Relaxed structures from a DFT study of an ordered monolayer of the phosphonic acid C11H23O3P (R-PO(OH)2 → RPO3H* + H*, R = undec-10-enyl, H* on a surface anion) on bare wurtzite ZnO(10-10)

They can include metastable forms, forms that only their symmetry keeps from distorting, and reference structures, such as a clean host or a free molecule. Many lattices were held, and may come from another functional. Learned potentials proposed many of the starting structures, and made any amorphous part.

A slab (22 C, 46 H, 30 O, 2 P and 24 Zn atoms), relaxed in rev-vdW-DF2 with the first 24 atoms held:
124
Lattice="-6.4513 5.1962 0 -3.2257 -5.1962 0 0 0 48" pbc="T T F"
O -4.84 -3.225 1
O -8.066 1.972 1
O -4.84 1.972 1
Zn -8.07 0.163 1.344
Zn -4.844 0.163 1.344
Zn -1.618 0.163 1.344
Zn -3.227 -2.618 1.815
Zn -6.453 2.578 1.815
Zn -3.227 2.578 1.815
O -6.457 -0.655 1.964
O -3.231 -0.655 1.964
O -6.457 4.541 1.964
O -3.223 -3.256 3.765
O -6.449 1.941 3.765
O -3.223 1.941 3.765
Zn -6.452 -0.017 3.878
Zn -3.227 -0.017 3.878
Zn -6.452 5.179 3.878
Zn -4.836 -2.64 4.675
Zn -8.061 2.556 4.675
Zn -4.836 2.556 4.675
O -8.065 -0.666 4.758
O -4.839 -0.666 4.758
O -1.613 -0.666 4.758
O -4.844 -3.23 6.602
Zn -8.041 -0.043 6.644
Zn -1.629 -0.014 6.632
O -8.084 1.936 6.585
O -4.84 1.947 6.608
Zn -4.844 -0.039 6.66
O -6.457 4.507 7.527
Zn -3.224 -2.627 7.587
O -6.45 -0.651 7.649
O -3.219 -0.638 7.621
Zn -6.478 2.518 7.577
Zn -3.228 2.553 7.601
Zn -6.459 5.18 9.345
O -3.236 -3.257 9.464
Zn -3.249 -0.052 9.518
O -6.523 1.942 9.477
O -3.225 1.934 9.507
Zn -6.401 -0.027 9.554
O -8.09 -0.689 10.362
O -1.581 -0.725 10.365
Zn -4.862 2.505 10.416
Zn -4.835 -2.665 10.513
O -4.825 -0.697 10.469
Zn -8.081 2.457 10.588
H -8.48 -0.425 11.286
H -1.261 -0.433 11.284
H -4.54 -0.364 11.697
O -5.316 2.156 12.244
O -6.406 5.108 12.263
O -4.68 -3.239 12.386
O -2.117 -2.982 12.444
O -4.162 -0.075 12.73
P -3.312 -3.871 12.853
P -4.676 1.268 13.309
H -2.643 2.025 13.427
H -6.801 0.651 14.005
O -3.47 1.986 14.035
C -5.899 0.941 14.576
H -6.898 4.221 14.628
C -3.41 -4.025 14.655
H -1.965 -0.088 14.658
H -5.098 -1.021 14.983
H -8.827 1.146 15.04
H -3.877 -3.112 15.064
C -0.945 -0.098 15.08
H -6.139 1.891 15.086
C -5.505 -0.169 15.555
H -7.512 -0.94 15.689
H -4.695 0.185 16.22
C -6.696 -0.653 16.381
H -7.761 2.792 16.532
H -5.985 -2.667 16.618
C -1.016 -0.261 16.6
H -2.807 -1.479 16.652
C -1.766 -1.525 17.027
H -7.086 0.178 17.003
H -1.504 0.625 17.049
H -6.443 4.911 17.017
C -6.358 -1.85 17.264
H -5.165 2.616 17.394
H -5.528 -1.586 17.95
C -4.322 2.841 18.079
H -3.702 0.776 18.231
H -8.544 1.306 18.442
C -1.773 -1.752 18.539
H -3.577 -2.953 18.609
H -4.682 3.648 18.747
C -4.004 1.598 18.909
H -7.182 3.382 18.905
C -2.528 -3.013 18.961
H -2.215 -0.873 19.044
H -6.053 0.944 19.141
H -3.122 1.801 19.548
C -5.169 1.136 19.782
H -4.572 -0.943 19.919
H -9.266 -0.208 20.347
C -2.504 -3.261 20.469
H -5.461 1.955 20.469
C -4.86 -0.119 20.599
H -1.072 0.72 20.559
H -6.924 -0.707 20.806
H -7.908 1.886 20.816
C -3.24 -4.534 20.883
H -2.949 -2.395 20.994
H -3.984 0.066 21.25
C -6.046 -0.564 21.468
H -5.571 -2.719 21.616
C -5.788 -1.831 22.225
H -6.307 0.246 22.172
C -3.181 -4.8 22.395
H -1.829 -0.758 22.624
H -8.581 0.272 22.708
C -0.745 -0.811 22.801
H -3.567 -3.905 22.921
C -6.678 3.268 23.319
H -5.603 3.17 23.502
C -5.796 -1.945 23.556
H -7.309 2.416 23.582
H -5.597 -2.897 24.054
H -6.005 -1.084 24.199

A slab (22 C, 46 H, 30 O, 2 P and 24 Zn atoms), relaxed in rev-vdW-DF2 with the first 24 atoms held:
124
Lattice="9.677 0 0 0 5.1962 0 0 0 48" pbc="T T F"
O 1.611 1.972 1
O 4.837 1.972 1
O 8.062 1.972 1
Zn 1.607 0.163 1.344
Zn 4.833 0.163 1.344
Zn 8.059 0.163 1.344
Zn 3.224 2.578 1.815
Zn 6.45 2.578 1.815
Zn 9.676 2.578 1.815
O 3.22 4.541 1.964
O 6.446 4.541 1.964
O 9.671 4.541 1.964
O 0.003 1.941 3.765
O 3.228 1.941 3.765
O 6.454 1.941 3.765
Zn -0.001 5.179 3.878
Zn 3.225 5.179 3.878
Zn 6.45 5.179 3.878
Zn 1.616 2.556 4.675
Zn 4.841 2.556 4.675
Zn 8.067 2.556 4.675
O 1.612 4.53 4.758
O 4.838 4.53 4.758
O 8.064 4.53 4.758
O 1.617 1.946 6.588
O 8.062 1.948 6.6
O 4.837 1.955 6.612
Zn 1.646 5.163 6.64
Zn 8.061 5.164 6.633
Zn 4.832 5.163 6.66
O 0.012 4.509 7.539
Zn 0.007 2.52 7.597
Zn 6.457 2.547 7.599
Zn 3.211 2.556 7.596
O 3.229 4.549 7.647
O 6.461 4.539 7.602
Zn 0.029 5.139 9.374
O 0.009 1.907 9.483
O 3.167 1.95 9.482
O 6.472 1.946 9.514
Zn 3.24 5.181 9.546
Zn 6.474 5.169 9.473
O 1.607 4.465 10.419
O 4.869 4.501 10.378
O 8.093 4.453 10.357
Zn 4.826 2.521 10.45
Zn 1.626 2.446 10.615
Zn 8.085 2.452 10.555
H 1.216 4.769 11.32
H 8.421 4.765 11.28
H 5.154 4.814 11.429
O 4.298 2.115 12.242
O 9.635 5.142 12.237
O 5.727 0.013 12.531
O 1.195 2.15 12.468
O 8.296 2.097 12.468
P 9.618 1.345 12.881
P 5.05 1.201 13.226
H 6.988 2.132 13.495
H 3.085 0.121 13.828
O 6.14 2.021 14.038
C 3.854 0.637 14.436
H 8.412 4.523 14.383
C 9.63 1.106 14.674
H 0.968 0.724 14.885
H 3.362 1.518 14.884
H 5.079 4.137 15.011
C 8.574 0.093 15.163
H 9.542 2.082 15.182
H 7.606 0.602 15.299
H 2.685 3.598 15.496
C 4.418 4.879 15.493
H 5.044 0.248 16.209
H 7.56 2.969 16.169
C 3.297 4.154 16.237
H 0.231 4.016 16.298
C 8.974 4.588 16.465
H 2.613 4.892 16.698
H 4.518 2.48 16.868
C 7.882 3.647 16.982
H 9.214 0.141 17.244
H 2.099 1.854 17.208
H 6.984 4.239 17.243
C 3.794 3.19 17.312
H 6.856 1.244 17.917
H 9.203 2.217 17.927
C 2.655 2.422 17.98
H 4.36 3.754 18.08
C 8.314 2.821 18.194
H 1.926 3.141 18.401
H 3.858 0.759 18.669
C 7.214 1.906 18.731
H 1.439 0.11 18.906
H 6.341 2.519 19.026
H 8.646 3.499 19.004
C 3.112 1.466 19.08
H 8.487 0.397 19.626
C 1.954 0.686 19.701
H 6.119 4.724 19.776
C 7.654 1.059 19.926
H 3.641 2.037 19.869
H 1.201 1.393 20.095
H 3.146 4.227 20.437
C 6.518 0.233 20.53
H 0.708 3.602 20.547
H 8.068 1.725 20.71
H 5.683 0.912 20.787
C 2.379 4.929 20.815
C 1.195 4.138 21.388
H 7.657 3.859 21.54
H 2.865 0.303 21.629
C 6.931 4.654 21.79
H 0.44 4.833 21.795
H 2.436 2.489 22.178
C 1.594 3.145 22.437
H 7.466 0.158 22.464
C 5.764 4.072 22.53
H 4.923 4.757 22.703
H 6.501 2.112 22.856
C 5.681 2.822 22.992
H 4.805 2.471 23.543
C 1.015 3.012 23.634
H 0.178 3.648 23.937
H 1.355 2.265 24.355

A slab (22 C, 46 H, 30 O, 2 P and 24 Zn atoms), relaxed in rev-vdW-DF2 with the first 24 atoms held:
124
Lattice="-6.4513 5.1962 0 -3.2257 -5.1962 0 0 0 48" pbc="T T F"
O -4.84 -3.225 1
O -8.066 1.972 1
O -4.84 1.972 1
Zn -8.07 0.163 1.344
Zn -4.844 0.163 1.344
Zn -1.618 0.163 1.344
Zn -3.227 -2.618 1.815
Zn -6.453 2.578 1.815
Zn -3.227 2.578 1.815
O -6.457 -0.655 1.964
O -3.231 -0.655 1.964
O -6.457 4.541 1.964
O -3.223 -3.256 3.765
O -6.449 1.941 3.765
O -3.223 1.941 3.765
Zn -6.452 -0.017 3.878
Zn -3.227 -0.017 3.878
Zn -6.452 5.179 3.878
Zn -4.836 -2.64 4.675
Zn -8.061 2.556 4.675
Zn -4.836 2.556 4.675
O -8.065 -0.666 4.758
O -4.839 -0.666 4.758
O -1.613 -0.666 4.758
O -4.837 -3.246 6.589
Zn -8.044 -0.031 6.641
Zn -4.844 -0.027 6.645
Zn -1.611 -0.028 6.641
O -8.09 1.952 6.596
O -4.832 1.956 6.607
Zn -3.248 -2.639 7.613
O -6.444 -0.67 7.619
O -3.227 -0.646 7.6
Zn -6.468 2.545 7.564
Zn -3.203 2.529 7.615
O -6.44 4.537 7.579
Zn -9.623 0.059 9.405
O -6.519 1.896 9.438
O -3.298 -3.187 9.51
Zn -6.464 -0.084 9.505
Zn -3.232 -0.022 9.462
O -3.188 1.94 9.512
O -1.565 -0.702 10.31
O -8.094 -0.712 10.425
Zn -4.884 2.51 10.388
O -4.814 -0.717 10.468
Zn -8.075 2.495 10.495
Zn -4.888 -2.744 10.825
H -1.394 -0.278 11.202
H -4.884 -0.18 11.311
H -8.165 -0.468 11.517
O -5.108 1.454 12.04
O -4.076 -4.175 12.14
O -1.942 -2.822 12.387
O -6.201 -2.379 12.412
O -8.39 -0.171 12.816
P -2.706 -4.049 12.93
H -2.16 0.508 12.883
P -3.909 1.75 12.979
O -3.132 0.361 13.143
H -6.269 0.781 14.423
H -5.162 3.041 14.507
H -3.785 -2.82 14.636
C -4.57 2.115 14.606
C -3.131 -3.712 14.657
H -1.4 -0.099 14.71
H -4.817 0.006 15.059
C -5.416 0.934 15.109
H -2.205 -3.418 15.184
H -3.721 2.324 15.283
C -0.6 0.305 15.351
H -6.33 4.675 15.481
H -7.583 -0.238 16.33
H -2.922 -0.647 16.538
C -5.919 1.123 16.539
H -5.052 -3.614 16.606
H -6.534 2.042 16.602
C -1.214 0.663 16.707
H -6.116 -0.989 16.958
C -6.737 -0.073 17.024
C -2.088 -0.47 17.246
H -5.06 1.285 17.219
H -1.501 -1.411 17.255
H -3.642 -4.287 17.435
H -5.751 3.973 18.206
H -4.39 -1.496 18.431
C -7.266 0.08 18.448
H -7.86 1.013 18.519
C -2.65 -0.227 18.646
H -3.227 0.719 18.658
H -4.309 3.161 18.823
C -8.125 -1.1 18.902
H -2.965 -2.323 19.066
C -3.537 -1.375 19.128
H -6.417 0.209 19.146
H -1.815 -0.081 19.359
H -7.153 2.958 20.086
H -5.803 -2.473 20.344
C -5.427 4.242 20.329
H -9.241 -0.018 20.407
C -4.06 -1.203 20.553
H -4.648 -0.267 20.624
H -5.714 2.124 20.677
C -6.291 3.064 20.773
H -4.354 -3.323 20.883
C -4.922 -2.381 21.007
H -7.803 -0.83 21.027
H -3.208 -1.075 21.247
H -2.138 -3.287 22.004
C -6.804 3.196 22.215
H -0.917 -1.05 22.302
H -3.975 1.665 22.289
C -5.39 -2.274 22.467
H -5.942 -1.321 22.592
C -7.685 2.051 22.613
C -3.041 1.771 22.859
H -5.948 3.268 22.911
H -4.512 -2.228 23.136
C -7.44 1.198 23.612
H -8.119 0.374 23.842
C -2.751 0.866 23.797
H -3.421 0.031 24.017
H -6.55 1.299 24.241
H -1.828 0.929 24.382

A slab (11 C, 23 H, 19 O, 1 P and 16 Zn atoms), relaxed in rev-vdW-DF2 with the first 16 atoms held:
70
Lattice="6.4513 0 0 0 5.1962 0 0 0 48" pbc="T T F"
O 1.611 1.972 1
O 4.837 1.972 1
Zn 1.607 0.163 1.344
Zn 4.833 0.163 1.344
Zn 3.224 2.578 1.815
Zn 6.45 2.578 1.815
O 3.22 4.541 1.964
O 6.446 4.541 1.964
O 0.003 1.941 3.765
O 3.228 1.941 3.765
Zn 3.225 5.179 3.878
Zn 6.45 5.179 3.878
Zn 1.616 2.556 4.675
Zn 4.841 2.556 4.675
O 1.612 4.53 4.758
O 4.838 4.53 4.758
O 1.586 1.946 6.597
O 4.867 1.945 6.594
Zn 1.578 5.16 6.648
Zn 4.878 5.16 6.648
Zn 3.227 2.524 7.544
O 3.228 4.512 7.52
Zn 6.45 2.55 7.633
O 0.003 4.547 7.689
O 3.23 1.91 9.417
Zn 3.238 5.141 9.357
O 6.443 1.947 9.539
Zn 0.002 5.172 9.599
O 1.661 4.471 10.41
O 4.803 4.476 10.418
Zn 1.638 2.453 10.519
Zn 4.812 2.461 10.543
H 2.051 4.738 11.333
H 4.39 4.751 11.347
O 1.888 1.993 12.347
O 3.259 5.056 12.314
O 4.487 2.075 12.382
P 3.205 1.323 12.83
C 3.122 1.314 14.631
H 5.544 2.842 14.652
H 5.098 0.395 14.816
H 2.404 0.508 14.867
H 2.653 2.264 14.938
C 4.456 1.107 15.367
C 5.208 2.416 15.615
H 0.92 4.103 16.017
H 0.687 1.573 16.115
H 4.501 3.152 16.05
H 4.244 0.631 16.342
C 6.391 2.25 16.566
C 0.597 3.578 16.939
H 2.626 2.94 17.371
H 6.288 4.236 17.405
H 6.049 1.746 17.493
H 2.455 0.287 17.634
C 1.785 3.438 17.893
C 2.25 4.778 18.463
H 1.509 2.765 18.726
H 4.345 4.293 18.771
H 1.42 0.03 19.041
H 4.046 1.58 19.209
C 3.486 4.676 19.357
C 3.86 0.825 19.994
H 6.132 2.418 20.187
H 3.305 3.933 20.157
H 2.979 1.183 20.565
C 5.04 0.75 20.915
C 6.078 1.591 20.902
H 0.453 1.495 21.611
H 5.02 5.132 21.653

A slab (11 C, 23 H, 19 O, 1 P and 16 Zn atoms), relaxed in rev-vdW-DF2 with the first 16 atoms held:
70
Lattice="6.4513 0 0 0 5.1962 0 0 0 48" pbc="T T F"
O 1.611 1.972 1
O 4.837 1.972 1
Zn 1.607 0.163 1.344
Zn 4.833 0.163 1.344
Zn 3.224 2.578 1.815
Zn 6.45 2.578 1.815
O 3.22 4.541 1.964
O 6.446 4.541 1.964
O 0.003 1.941 3.765
O 3.228 1.941 3.765
Zn 3.225 5.179 3.878
Zn 6.45 5.179 3.878
Zn 1.616 2.556 4.675
Zn 4.841 2.556 4.675
O 1.612 4.53 4.758
O 4.838 4.53 4.758
O 1.646 1.953 6.607
O 4.819 1.951 6.598
Zn 1.652 5.167 6.643
Zn 4.805 5.167 6.64
O 0.002 4.518 7.511
Zn 0.002 2.531 7.556
Zn 3.239 2.556 7.639
O 3.23 4.552 7.675
Zn 6.443 5.153 9.341
O 6.441 1.919 9.436
O 3.259 1.959 9.554
Zn 3.239 5.185 9.574
O 1.583 4.483 10.368
O 4.875 4.473 10.403
Zn 1.601 2.473 10.504
Zn 4.874 2.465 10.599
H 1.178 4.767 11.287
H 5.293 4.779 11.312
O 0.014 5.119 12.217
O 1.344 2.081 12.355
O 5.205 2.103 12.461
P 0.06 1.35 12.828
H 1.482 4.615 14.177
H 2.386 0.867 14.635
C 0.232 1.131 14.613
C 1.485 0.273 14.878
H 5.77 0.619 14.966
H 0.283 2.116 15.108
H 2.719 3.18 15.657
H 3.726 4.531 16.175
C 1.599 4.913 16.298
C 2.801 3.974 16.426
H 0.673 4.359 16.553
H 1.677 0.538 17.035
H 4.027 1.584 17.1
H 5.077 2.917 17.589
C 2.961 3.329 17.802
C 4.152 2.371 17.868
H 2.035 2.777 18.06
H 5.385 5.153 18.525
H 3.066 4.114 18.575
H 0.004 1.29 18.964
C 4.345 1.716 19.236
C 5.535 0.757 19.274
H 3.423 1.17 19.518
H 4.481 2.501 20.005
H 0.335 3.488 19.96
C 5.765 0.126 20.655
C 0.44 4.333 20.655
H 4.829 4.816 20.965
H 2.329 3.658 21.345
H 5.959 0.918 21.401
C 1.543 4.414 21.404
H 1.695 0.042 22.108

A slab (11 C, 23 H, 19 O, 1 P and 16 Zn atoms), relaxed in rev-vdW-DF2 with the first 16 atoms held:
70
Lattice="-3.2257 5.1962 0 -3.2257 -5.1962 0 0 0 48" pbc="T T F"
O -4.84 1.972 1
O -1.615 1.972 1
Zn -4.844 0.163 1.344
Zn -1.618 0.163 1.344
Zn -3.227 -2.618 1.815
Zn -3.227 2.578 1.815
O -3.231 -0.655 1.964
O -3.231 4.541 1.964
O -3.223 -3.255 3.765
O -3.223 1.941 3.765
Zn -3.227 -0.017 3.878
Zn -3.227 5.179 3.878
Zn -4.836 2.556 4.675
Zn -1.61 2.556 4.675
O -4.839 -0.666 4.758
O -1.613 -0.666 4.758
Zn -1.61 -0.032 6.643
O -4.838 1.949 6.595
O -1.626 1.95 6.591
Zn -4.834 -0.033 6.657
Zn -3.232 -2.624 7.549
O -3.218 -0.632 7.631
Zn -3.232 2.525 7.605
O -3.225 4.517 7.591
O -3.272 -3.249 9.415
Zn -0.085 -0.029 9.446
Zn -3.116 -0.045 9.534
O -3.238 1.94 9.524
O -4.845 -0.644 10.377
Zn -1.669 -2.664 10.479
O -1.574 -0.718 10.519
Zn -1.629 2.534 10.472
H -4.895 -0.18 11.257
H -1.093 -0.411 11.944
O -5.245 1.43 12.089
O -4.455 -2.942 12.336
P -3.357 -3.869 12.875
O -0.627 -0.174 12.856
H -2.699 -1.365 13.946
C -3.023 -3.422 14.588
H -4.255 -1.651 14.731
C -3.18 -1.904 14.782
H -5.216 1.45 14.806
H -3.699 -3.984 15.252
H -2.656 0.666 15.436
H -1.476 -1.521 16.05
C -2.575 -1.394 16.088
C -2.914 0.075 16.338
H -4.011 0.178 16.459
H -2.93 -2.006 16.941
H -2.28 2.734 16.908
H -1.119 0.568 17.446
C -2.216 0.671 17.56
C -2.565 2.14 17.8
H -3.664 2.245 17.887
H -5.232 -0.408 18.375
H -2.479 0.079 18.458
H -4.022 -2.565 18.947
C -1.895 2.73 19.04
C -5.481 -1 19.278
H -3.349 4.295 19.415
H -4.805 1.709 19.804
H -2.173 2.134 19.931
H -3.675 -0.535 20.361
C -4.766 -0.39 20.493
C -5.055 1.07 20.663
H -5.049 -0.94 21.409
C -2.372 -3.566 21.747
H -2.57 -2.493 21.802
H -2.641 -4.164 22.623

A slab (22 C, 46 H, 46 O, 2 P and 40 Zn atoms), relaxed in rev-vdW-DF2 with the first 40 atoms held:
156
Lattice="3.2257 10.3924 0 -6.4513 5.1962 0 0 0 48" pbc="T T F"
O -1.615 1.972 1
O -4.84 7.168 1
O -1.615 7.168 1
O 1.611 7.168 1
O -1.615 12.364 1
Zn -4.844 5.359 1.344
Zn -1.618 5.359 1.344
Zn 1.607 5.359 1.344
Zn -1.618 10.555 1.344
Zn 1.607 10.555 1.344
Zn -0.001 2.578 1.815
Zn -3.227 7.774 1.815
Zn -0.001 7.774 1.815
Zn -3.227 12.97 1.815
Zn -0.001 12.97 1.815
O -3.231 4.541 1.964
O -0.005 4.541 1.964
O -3.231 9.737 1.964
O -0.005 9.737 1.964
O -3.231 14.933 1.964
O 0.003 1.941 3.765
O -3.223 7.137 3.765
O 0.003 7.137 3.765
O -3.223 12.333 3.765
O 0.003 12.333 3.765
Zn -3.227 5.179 3.878
Zn -0.001 5.179 3.878
Zn -3.227 10.376 3.878
Zn -0.001 10.376 3.878
Zn -3.227 15.572 3.878
Zn -1.61 2.556 4.675
Zn -4.836 7.752 4.675
Zn -1.61 7.752 4.675
Zn 1.616 7.752 4.675
Zn -1.61 12.948 4.675
O -4.839 4.53 4.758
O -1.613 4.53 4.758
O -4.839 9.726 4.758
O -1.613 9.726 4.758
O 1.612 9.726 4.758
O -1.618 1.944 6.603
Zn -4.839 5.162 6.646
Zn 1.582 5.185 6.639
O -4.835 7.143 6.581
O -1.567 7.139 6.602
O 1.578 7.161 6.609
Zn -1.602 10.35 6.643
O -1.647 12.33 6.586
Zn -1.586 5.156 6.66
Zn 1.585 10.34 6.662
Zn 0.016 2.573 7.539
Zn -3.201 7.736 7.53
Zn -0.038 12.928 7.539
O -3.221 4.52 7.573
O -3.242 9.723 7.55
O -0.026 9.736 7.646
Zn -3.254 12.948 7.584
O -3.224 14.932 7.58
O 0.017 4.559 7.673
Zn 0.003 7.742 7.683
O 0.009 1.922 9.442
O -3.201 7.132 9.401
Zn -3.244 10.375 9.376
Zn -3.139 5.16 9.453
Zn 3.116 10.321 9.471
O -3.279 12.328 9.466
O -0.068 12.321 9.46
Zn -0.034 5.189 9.607
O 0.022 7.162 9.62
Zn 0.031 10.33 9.572
Zn -1.638 2.665 10.126
O -4.836 4.516 10.346
Zn -4.826 7.628 10.417
O -4.805 9.631 10.444
O -1.673 9.661 10.41
O -1.623 4.511 10.458
O 1.602 9.778 10.463
Zn -1.66 12.904 10.469
Zn -1.648 7.617 10.558
Zn 1.639 7.866 10.64
H -4.798 4.994 11.223
H -4.484 9.961 11.345
H -1.946 9.956 11.331
O -4.593 6.543 12.046
O -1.816 12.406 12.31
O -2.148 7.275 12.401
O 2.052 7.366 12.478
O -3.245 10.309 12.46
P -3.123 11.805 12.893
P -3.505 7.003 13.062
H -2.855 3.966 13.252
H -3.713 9.167 13.346
H -1.455 4.937 13.745
O -4.04 8.295 13.797
C -2.445 4.576 14.078
H -1.428 9.428 14.118
H -1.623 1.878 14.426
C -3.36 5.774 14.364
H -4.386 5.443 14.606
H -0.764 11.753 14.661
C -2.929 11.886 14.683
H -3.012 12.957 14.94
H -0.316 2.949 14.96
H -0.113 7.288 15.004
H -3.797 11.376 15.134
C -1.317 2.566 15.24
H -2.987 6.322 15.247
C -1.508 9.774 15.163
C -1.606 11.302 15.214
C -2.305 3.728 15.344
H 0.62 9.567 15.53
H -3.3 3.341 15.633
H -2.446 9.34 15.555
H 2.829 10.362 15.718
H 0.85 5.234 15.951
C -0.321 7.683 16.017
C -0.333 9.213 15.966
H -1.989 4.388 16.176
H -1.329 7.318 16.294
H -1.497 11.627 16.265
H -5.642 6.294 16.359
C -0.191 0.667 16.556
C -1.228 1.789 16.555
H -4.355 8.461 16.57
H 1.696 7.529 16.782
H 1.003 11.765 16.801
C 0.763 5.587 16.998
C 0.695 7.116 17.01
H -0.371 9.615 16.999
H -2.501 13.668 17.069
H -0.997 2.496 17.376
H -0.193 5.173 17.371
H -3.584 10.683 17.485
H -4.544 4.429 17.698
C -4.397 8.685 17.656
C -4.528 10.207 17.812
C 3.072 10.278 17.87
C -2.313 14.38 17.895
H 0.449 7.468 18.032
H -5.302 8.183 18.043
H -2.235 8.639 18.107
H 2.078 9.828 18.059
C -3.178 8.117 18.318
H -1.496 11.651 18.545
H 0.025 0.59 18.706
H -4.645 10.465 18.882
C -3.153 7.045 19.115
C -1.26 12.496 19.206
C -2.263 13.61 19.225
H -4.066 6.495 19.362
H -3.271 13.199 19.432
H -2.221 6.681 19.554
H 0.591 11.647 19.81
C -0.114 12.477 19.89
H -2.028 14.31 20.047
H -3.066 2.904 20.561

A slab (22 C, 46 H, 46 O, 2 P and 40 Zn atoms), relaxed in rev-vdW-DF2 with the first 40 atoms held:
156
Lattice="3.2257 10.3924 0 -6.4513 5.1962 0 0 0 48" pbc="T T F"
O -1.615 1.972 1
O -4.84 7.168 1
O -1.615 7.168 1
O 1.611 7.168 1
O -1.615 12.364 1
Zn -4.844 5.359 1.344
Zn -1.618 5.359 1.344
Zn 1.607 5.359 1.344
Zn -1.618 10.555 1.344
Zn 1.607 10.555 1.344
Zn -0.001 2.578 1.815
Zn -3.227 7.774 1.815
Zn -0.001 7.774 1.815
Zn -3.227 12.97 1.815
Zn -0.001 12.97 1.815
O -3.231 4.541 1.964
O -0.005 4.541 1.964
O -3.231 9.737 1.964
O -0.005 9.737 1.964
O -3.231 14.933 1.964
O 0.003 1.941 3.765
O -3.223 7.137 3.765
O 0.003 7.137 3.765
O -3.223 12.333 3.765
O 0.003 12.333 3.765
Zn -3.227 5.179 3.878
Zn -0.001 5.179 3.878
Zn -3.227 10.376 3.878
Zn -0.001 10.376 3.878
Zn -3.227 15.572 3.878
Zn -1.61 2.556 4.675
Zn -4.836 7.752 4.675
Zn -1.61 7.752 4.675
Zn 1.616 7.752 4.675
Zn -1.61 12.948 4.675
O -4.839 4.53 4.758
O -1.613 4.53 4.758
O -4.839 9.726 4.758
O -1.613 9.726 4.758
O 1.612 9.726 4.758
O -1.614 1.951 6.582
Zn -1.646 5.17 6.647
O -4.804 7.133 6.598
O -1.639 7.148 6.594
O 1.585 7.135 6.585
Zn -4.845 10.35 6.643
Zn 1.624 10.363 6.646
O -1.613 12.349 6.617
Zn -4.815 5.149 6.669
Zn -1.618 10.355 6.652
Zn 0.018 2.537 7.537
Zn -3.266 12.937 7.55
O -0.022 4.525 7.571
Zn -0.028 7.761 7.566
O -3.241 9.724 7.589
O 0.014 9.747 7.589
Zn 0.024 12.961 7.567
O -3.225 14.92 7.601
O -3.214 4.556 7.688
Zn -3.216 7.729 7.652
O 0.019 1.913 9.402
Zn -0.067 5.203 9.401
O -0.081 7.158 9.44
Zn -6.367 5.138 9.494
Zn -3.172 10.345 9.476
Zn -0.076 10.309 9.489
O -3.309 12.339 9.477
O 0.041 12.303 9.476
Zn -3.267 5.175 9.634
O -3.196 7.154 9.582
Zn -1.626 13.022 10.141
O -4.879 9.709 10.339
O 1.616 9.656 10.446
O -1.635 9.812 10.437
Zn -1.569 2.44 10.466
O -1.586 4.436 10.477
O -4.852 4.478 10.491
Zn -4.858 7.687 10.479
Zn 1.523 7.656 10.511
Zn -1.611 7.895 10.607
H 1.523 4.995 11.217
H 1.658 10.17 11.3
H -1.35 4.717 11.449
O -1.261 1.376 12.102
O 1.233 6.515 12.061
O -5.272 7.377 12.319
O -1.112 7.49 12.44
O -0.677 5.008 12.804
P -0.093 6.436 12.908
P -0.075 1.711 13.06
H -2.833 14.996 13.337
H -3.587 12.216 13.647
H -0.564 3.746 13.665
C -6.116 5.455 14.04
H -4.009 5.907 13.996
O -0.519 2.808 14.098
H -2.384 10.096 14.399
H -1.414 11.568 14.37
C 0.372 6.759 14.625
H -4.815 10.17 14.642
H 0.526 7.847 14.724
H 2.734 10.452 14.746
C -3.522 11.914 14.705
C -4.769 5.645 14.754
H -4.333 3.524 14.874
C -2.254 11.078 14.899
H -2.212 4.764 15.122
C 1.632 5.991 15.079
H -0.509 6.501 15.239
H -3.45 12.845 15.299
H -4.835 6.512 15.437
C -4.289 4.416 15.529
H 0.177 10.38 15.76
C -2.853 4.614 16.011
H -0.838 8.978 16.119
H 1.582 5.85 16.173
H -2.319 2.533 16.251
H -0.263 4.019 16.332
H -4.962 4.209 16.385
C -1.838 10.87 16.357
C -0.588 9.998 16.467
H -2.789 5.551 16.595
C -2.277 3.468 16.842
H -1.655 11.855 16.826
H -2.66 10.402 16.933
H 1.971 9.276 17.146
C -0.827 3.746 17.242
H -4.61 8.314 17.159
H -0.208 1.673 17.266
H 0.9 7.951 17.622
H -2.898 3.305 17.744
C -0.108 2.572 17.907
H -0.794 4.627 17.913
H -2.351 7.461 17.897
C 1.228 8.97 17.908
C 0.028 9.919 17.863
H -4.484 5.989 18.15
C -5.075 8.06 18.133
H 0.345 10.93 18.182
H -0.735 9.586 18.591
C -4.302 6.894 18.763
C -2.827 7.151 18.839
H -4.962 8.96 18.767
H -0.594 2.322 18.87
H -3.7 12.066 19.069
C 1.924 8.909 19.276
C -3.415 13.101 19.306
H 2.31 9.909 19.545
H -1.371 12.59 19.565
C -2.134 13.372 19.57
H -4.697 6.674 19.771
H -1.803 14.387 19.809
C -2.073 7.046 19.936
H -1 7.247 19.915
H 1.167 8.645 20.041
H -2.502 6.748 20.897
